Simulation summary

Cs₂Sr(TeO₄)(TeO₃) (space group No. 156) | r2SCAN | volume 23.9 Å^3/atom